Compound & Case & Theory & Remark & Result \\
\hline
acid hydrolysis of the Si–N bond in the silicon nitride cluster model Si(NH$_2$)$_2$(OH)-NHSiH$_3$ by H$_3$O⁺ in aqueous solution & explicit solvation by 3 further H2O, 1 mol dm⁻³ etchant, associative mechanism as an alternative to the lowest route found & LC-ωPBE-D3(BJ)/SMD//B3LYP-D4 & this method missed its lab check; ωB97M-V's Si-N barriers are far below those from measured etch rates & Gibbs free energy barrier at 25 °C (largest rise from the reactants or any preceding minimum) 71.3 kJ/mol \\
the aqueous cleavage of the Si-Ge bond of SiH2(OH)-Ge(GeH3)3 (a cluster model of SiGe) by HF2⁻ & 3 further explicit waters, etchant at 1 mol/L, associative path & r²SCAN-D4/SMD//B3LYP-D4 & this method missed its lab check; ωB97M-V's barriers for Ge and SiGe are far above those from measured etch rates & Gibbs free energy barrier at 25 °C (largest rise from the reactants or any preceding minimum) 46.1 kJ/mol; log10(k$_{Eyring}$/s⁻¹) per bond at 25 °C with 1 mol/L etchant 4.7 \\
aqueous cleavage of the Sb-O bond of Sb(OH)2-OSb(OH)2 (a cluster model of the native oxide of a III-V compound of Sb) by water & associative mechanism, in pure water, 3 extra water molecules treated explicitly & ωB97M-V/C-PCM//B3LYP-D4 & this method missed its lab check & Gibbs free energy barrier at 25 °C (largest rise from the reactants or any preceding minimum) 73.0 kJ/mol; log10(k$_{Eyring}$/s⁻¹) per bond at 25 °C in pure water 0.0 \\
breaking of the Si–N bond by aqueous HF in a Si(NHSiH$_3$)(OSiH$_3$)(OH)-NHSiH$_3$ cluster representing silicon oxynitride & associative attack at 1 molar etchant, with 3 more water molecules included explicitly & r²SCAN-D4/SMD//B3LYP-D4 & this method missed its lab check; ωB97M-V's Si-N barriers are far below those from measured etch rates & Gibbs free energy barrier at 25 °C (largest rise from the reactants or any preceding minimum) 48.2 kJ/mol; log10(k$_{Eyring}$/s⁻¹) per bond at 25 °C with 1 mol/L etchant 4.4 \\
Si–Ge bond cleavage in SiH$_2$(GeH$_3$)-GeH$_3$ (a cluster model of SiGe) by HF$_2$⁻ in aqueous solution & explicit solvation by 3 further H2O, 1 mol dm⁻³ etchant, associative mechanism as an alternative to the lowest route found & r²SCAN-D4/SMD//B3LYP-D4 & this method missed its lab check; rough, as a constrained structure stands in for a saddle; ωB97M-V's barriers for Ge and SiGe are far above those from measured etch rates & Gibbs free energy barrier at 25 °C (largest rise from the reactants or any preceding minimum) 81.2 kJ/mol \\
attack of HF(aq) that breaks the Si–N bond of Si(NH$_2$)$_2$F-NHSiH$_3$ (a cluster representing silicon nitride) & associative attack at 1 molar etchant, with 2 more water molecules included explicitly & ωB97M-V/C-PCM//B3LYP-D4 & this method missed its lab check; probably overstates the barrier, as another protonated group would leave first; ωB97M-V's Si-N barriers are far below those from measured etch rates & Gibbs free energy barrier at 25 °C (largest rise from the reactants or any preceding minimum) 60.3 kJ/mol; log10(k$_{Eyring}$/s⁻¹) per bond at 25 °C with 1 mol/L etchant 2.2 \\
Si-Si bond scission by HF$_2$⁻(aq) in Si(OSiH$_3$)(SiH$_3$)$_2$-SiH$_3$ (a molecular model of Si under native oxide) & microsolvated by 3 additional H2O, c(etchant) = 1 mol/L, direct path without an adduct & PBE0-D3(BJ)/SMD//B3LYP-D4 & this method missed its lab check; B3LYP-D4 and ωB97M-V disagree, so the saddle may be misplaced; a lower path may exist & Gibbs free energy barrier at 25 °C (largest rise from the reactants or any preceding minimum) 103.4 kJ/mol; log10(k$_{Eyring}$/s⁻¹) per bond at 25 °C with 1 mol/L etchant -5.3 \\
aqueous-phase scission of the indium–nitrogen bond in InCl$_2$(H$_2$O)-NH$_2$ (a molecular model for InN) by HF & 3 additional explicit waters, etchant concentration 1 mol/L, via initial coordination of the entering group to the metal & ωB97M-V/SMD//B3LYP-D4 & this method missed its lab check; the metal has fewer neighbors than in many solids, so may react far more easily than its film; the metal may hold too few waters; ωB97M-V's barriers on metals are below measured ones & Gibbs free energy barrier at 25 °C (largest rise from the reactants or any preceding minimum) 60.7 kJ/mol; log10(k$_{Eyring}$/s⁻¹) per bond at 25 °C with 1 mol/L etchant 2.2 \\
Ge-N bond breaking by aqueous H$_3$PO$_4$ etchant on surface-oxidized Ge nitride (surface cluster model Ge(OH)$_3$-NH$_2$) & associative attack at 1 molar etchant, with 3 more water molecules included explicitly & ωB97M-V/SMD//B3LYP-D4 & this method missed its lab check & Gibbs free energy barrier at 25 °C (largest rise from the reactants or any preceding minimum) 41.9 kJ/mol; log10(k$_{Eyring}$/s⁻¹) per bond at 25 °C with 1 mol/L etchant 5.5 \\
the aqueous oxidation of the Si-B bond of SiH2(OH)-BH3⁻ (a cluster model of boron-doped silicon) by HO2⁻ & 3 further explicit waters, etchant at 1 mol/L, an alternative to the lowest path found, multistep oxidation & ωB97M-V/SMD//B3LYP-D4 & this method missed its lab check; continuum solvation is poor at so high a charge & Gibbs free energy barrier at 25 °C (largest rise from the reactants or any preceding minimum) 92.2 kJ/mol \\
Ge(SiH$_3$)(OH)$_2$-SiH$_3$ + HOCl reaction in water (Ge–Si bond oxidation, cluster model of SiGe) & extra explicit H2O: 3, etchant: 1 mol/L, reaction type: multistep oxidation & r²SCAN-D4/SMD//B3LYP-D4 & this method missed its lab check; ωB97M-V's barriers for Ge and SiGe are far above those from measured etch rates & Gibbs free energy barrier at 25 °C (largest rise from the reactants or any preceding minimum) 50.6 kJ/mol; log10(k$_{Eyring}$/s⁻¹) per bond at 25 °C with 1 mol/L etchant 3.9 \\
HF-mediated hydrolysis of the Si–F bond on halogen-etched silicon in aqueous media (cluster model: Si(SiH$_3$)$_3$–F) & associative attack at 1 molar etchant, with 3 more water molecules included explicitly & r²SCAN-D4/SMD//B3LYP-D4 & this method missed its lab check & Gibbs free energy barrier at 25 °C (largest rise from the reactants or any preceding minimum) 68.5 kJ/mol; log10(k$_{Eyring}$/s⁻¹) per bond at 25 °C with 1 mol/L etchant 0.8 \\
the aqueous cleavage of the Si-Si bond of Si(AsH2)(SiH3)(OH)-SiH3 (a cluster model of silicon with arsenic) by water & 3 further explicit waters, in pure water, direct path with no adduct & LC-ωPBE-D3(BJ)/SMD//B3LYP-D4 & this method missed its lab check & Gibbs free energy barrier at 25 °C (largest rise from the reactants or any preceding minimum) 122.4 kJ/mol; log10(k$_{Eyring}$/s⁻¹) per bond at 25 °C in pure water -8.7 \\
aqueous oxidation of the Si-H bond of SiH-H on an edge of a ten-atom cage cut from silicon and capped with H, as on a (100) face (a cluster model of silicon) by H2O2 & extra explicit H2O: 3, etchant: 1 mol/L, reaction type: multistep oxidation & PBE0-D3(BJ)/SMD//B3LYP-D4 & this method missed its lab check & Gibbs free energy barrier at 25 °C (largest rise from the reactants or any preceding minimum) 123.1 kJ/mol; log10(k$_{Eyring}$/s⁻¹) per bond at 25 °C with 1 mol/L etchant -8.8 \\
aqueous Si-O scission with the HF/H$_3$O⁺ pair as the etchant (Si(OH)$_3$-OSiH$_3$ cluster for SiO$_2$) & 1 M pre-complexed etchant, +3 explicit H2O, associative route & r²SCAN-D4/SMD//B3LYP-D4 & this method missed its lab check & Gibbs free energy barrier at 25 °C (largest rise from the reactants or any preceding minimum) 60.1 kJ/mol; log10 of the reaction rate per bond in 1/s from the Eyring equation at 25 °C with the preassociated etchant complex at 1 M 2.3 \\
the aqueous cleavage of the B-O bond of [B(OH)2F-OSiH3]⁻ (a cluster model of borosilicate glass) by water & 3 further explicit waters, in pure water, dissociative path & ωB97M-V/C-PCM//B3LYP-D4 & this method missed its lab check & Gibbs free energy barrier at 25 °C (largest rise from the reactants or any preceding minimum) 55.3 kJ/mol; log10(k$_{Eyring}$/s⁻¹) per bond at 25 °C in pure water 3.1 \\
the aqueous cleavage of the Si-O bond of Si(OH)3-OSiF3 (a cluster model of SiO2) by water (helped by H3PO4) & 3 further explicit waters, etchant at 1 mol/L, an alternative to the lowest path found, associative path & ωB97M-V/SMD//B3LYP-D4 & this method missed its lab check & Gibbs free energy barrier at 25 °C (largest rise from the reactants or any preceding minimum) 81.6 kJ/mol \\
GaCl$_2$(H$_2$O)-SbH$_2$ + H$_2$O$_2$ reaction in water (Ga–Sb bond oxidation, cluster model of GaSb) & 3 extra explicit H2O, [etchant] = 1 M, one-step oxidation, not the lowest path found & PBE0-D3(BJ)/SMD//B3LYP-D4 & this method missed its lab check; the metal has fewer neighbors than in many solids, so may react far more easily than its film; the metal may hold too few waters; ωB97M-V's barriers on metals are below measured ones & Gibbs free energy barrier at 25 °C (largest rise from the reactants or any preceding minimum) 87.6 kJ/mol \\
aqueous-phase scission of the silicon–oxygen bond in SiF$_3$-OSi(OH)$_3$ (a molecular model for SiO$_2$) by HCl & 1 M pre-complexed etchant, +3 explicit H2O, associative route & LC-ωPBE-D3(BJ)/SMD//B3LYP-D4 & this method missed its lab check & Gibbs free energy barrier at 25 °C (largest rise from the reactants or any preceding minimum) 74.0 kJ/mol; log10 of the reaction rate per bond in 1/s from the Eyring equation at 25 °C with the preassociated etchant complex at 1 M -0.2 \\
reaction in which OH⁻, accompanied by N(CH$_3$)$_4$⁺, splits the Si–N bond of the silicon nitride model fragment Si(NHSiH$_3$)$_2$(OH)-NHSiH$_3$ in an aqueous medium & 1 M pre-complexed etchant, +3 explicit H2O, associative route & ωB97M-V/SMD//B3LYP-D4 & this method missed its lab check; ωB97M-V's Si-N barriers are far below those from measured etch rates & Gibbs free energy barrier at 25 °C (largest rise from the reactants or any preceding minimum) 60.7 kJ/mol; log10 of the reaction rate per bond in 1/s from the Eyring equation at 25 °C with the preassociated etchant complex at 1 M 2.2 \\
acid hydrolysis of the Si–N bond in the silicon nitride cluster model Si(NH$_2$)$_3$-NHSi(NH$_2$)$_3$ by H$_3$O⁺ in aqueous solution & 3 additional H2O treated explicitly, etchant at 1 mol dm⁻³, associative route as a second alternative to the lowest found & LC-ωPBE-D3(BJ)/SMD//B3LYP-D4 & this method missed its lab check; ωB97M-V's Si-N barriers are far below those from measured etch rates & Gibbs free energy barrier at 25 °C (largest rise from the reactants or any preceding minimum) 68.1 kJ/mol \\
the aqueous cleavage of the Si-N bond of Si(NHSiH3)(NH2)2-NHSiH3 (a cluster model of silicon nitride) by OH⁻ & 3 further explicit waters, etchant at 1 mol/L, associative path & ωB97M-V/C-PCM//B3LYP-D4 & this method missed its lab check; ωB97M-V's Si-N barriers are far below those from measured etch rates & Gibbs free energy barrier at 25 °C (largest rise from the reactants or any preceding minimum) 66.4 kJ/mol; log10(k$_{Eyring}$/s⁻¹) per bond at 25 °C with 1 mol/L etchant 1.2 \\
aqueous reaction SiF3-NHSi(OH)3 + HF + H3O⁺ (Si–N cleavage, silicon nitride cluster model) & 3 further explicit waters, etchant at 1 mol/L, its parts already together, associative path & LC-ωPBE-D3(BJ)/SMD//B3LYP-D4 & this method missed its lab check; ωB97M-V's Si-N barriers are far below those from measured etch rates & Gibbs free energy barrier at 25 °C (largest rise from the reactants or any preceding minimum) 42.5 kJ/mol; log10 of the reaction rate per bond in 1/s from the Eyring equation at 25 °C with the preassociated etchant complex at 1 M 5.3 \\
the aqueous cleavage of the Ge-O bond of Ge(OH)2F-OGe(OH)3 (a cluster model of GeO2) by OH⁻ & 3 further explicit waters, etchant at 1 mol/L, an alternative to the lowest path found, associative path & PBE0-D3(BJ)/SMD//B3LYP-D4 & this method missed its lab check & Gibbs free energy barrier at 25 °C (largest rise from the reactants or any preceding minimum) 57.3 kJ/mol \\
Ge(OH)$_2$F-OSiH$_3$ + HF$_2$⁻ reaction (aqueous, Ge-O cleavage, SiGe oxide cluster model) & associative attack at 1 molar etchant, with 3 more water molecules included explicitly & ωB97M-V/C-PCM//B3LYP-D4 & this method missed its lab check & Gibbs free energy barrier at 25 °C (largest rise from the reactants or any preceding minimum) 35.8 kJ/mol; log10(k$_{Eyring}$/s⁻¹) per bond at 25 °C with 1 mol/L etchant 6.5 \\
aqueous Si-N scission with the HF/H$_3$O⁺ pair as the etchant (Si(NH$_2$)$_3$-NHSi(CH$_3$)$_3$ cluster for SiCN) & 3 more waters included explicitly, 1 mol dm⁻³ etchant with its components already associated, proceeds associatively, not by the lowest path found & PBE0-D3(BJ)/SMD//B3LYP-D4 & this method missed its lab check; ωB97M-V's Si-N barriers are far below those from measured etch rates & Gibbs free energy barrier at 25 °C (largest rise from the reactants or any preceding minimum) 53.7 kJ/mol \\
F⁻-promoted Si–O bond hydrolysis of the SiO$_2$ cluster model Si(OSiH$_3$)(OH)$_2$-OSiH$_3$ in water & associative attack at 1 molar etchant, with 3 more water molecules included explicitly & LC-ωPBE-D3(BJ)/SMD//B3LYP-D4 & this method missed its lab check & Gibbs free energy barrier at 25 °C (largest rise from the reactants or any preceding minimum) 76.5 kJ/mol; log10(k$_{Eyring}$/s⁻¹) per bond at 25 °C with 1 mol/L etchant -0.6 \\
the aqueous cleavage of the Si-O bond of Si(OSiH3)(OH)2-OSiH3 (a cluster model of SiO2) by H2SO4 & 3 further explicit waters, etchant at 1 mol/L, its parts already together, associative path & r²SCAN-D4/SMD//B3LYP-D4 & this method missed its lab check & Gibbs free energy barrier at 25 °C (largest rise from the reactants or any preceding minimum) 70.3 kJ/mol; log10 of the reaction rate per bond in 1/s from the Eyring equation at 25 °C with the preassociated etchant complex at 1 M 0.5 \\
aqueous Y-O scission with the HF/H$_3$O⁺ pair as the etchant (YCl$_2$(H$_2$O)-OY(OH)$_2$(H$_2$O) cluster for Y$_2$O$_3$) & 3 more waters included explicitly, 1 mol dm⁻³ etchant with its components already associated, metal first takes up the new ligand & LC-ωPBE-D3(BJ)/SMD//B3LYP-D4 & this method missed its lab check; the metal has fewer neighbors than in many solids, so may react far more easily than its film; the metal may hold too few waters; ωB97M-V's barriers on metals are below measured ones; forms with a further bridge, which can be much lower, were left out & Gibbs free energy barrier at 25 °C (largest rise from the reactants or any preceding minimum) 57.0 kJ/mol; log10 of the reaction rate per bond in 1/s from the Eyring equation at 25 °C with the preassociated etchant complex at 1 M 2.8 \\
the aqueous cleavage of the Si-C bond of Si(OH)3-CH2SiH3 (a cluster model of SiC or SiCO) by F⁻ & 3 further explicit waters, etchant at 1 mol/L, associative path & r²SCAN-D4/SMD//B3LYP-D4 & this method missed its lab check & Gibbs free energy barrier at 25 °C (largest rise from the reactants or any preceding minimum) 125.7 kJ/mol; log10(k$_{Eyring}$/s⁻¹) per bond at 25 °C with 1 mol/L etchant -9.2 \\
aqueous cleavage of the As-O bond of As(OH)2-OAs(OH)2 (a cluster model of the native oxide of a III-V compound of As) by H2O2 (keeping its O-O bond) & microsolvated by 3 additional H2O, c(etchant) = 1 mol/L, direct path without an adduct & r²SCAN-D4/SMD//B3LYP-D4 & this method missed its lab check; a lower path may exist & Gibbs free energy barrier at 25 °C (largest rise from the reactants or any preceding minimum) 62.7 kJ/mol; log10(k$_{Eyring}$/s⁻¹) per bond at 25 °C with 1 mol/L etchant 1.8 \\
Si–N bond cleavage by aqueous HF$_2$⁻ in the silicon nitride cluster model Si(NH$_2$)$_2$F-NH$_2$ & explicit solvation by 3 further H2O, 1 mol dm⁻³ etchant, associative mechanism as an alternative to the lowest route found & ωB97M-V/C-PCM//B3LYP-D4 & this method missed its lab check; ωB97M-V's Si-N barriers are far below those from measured etch rates & Gibbs free energy barrier at 25 °C (largest rise from the reactants or any preceding minimum) 62.1 kJ/mol \\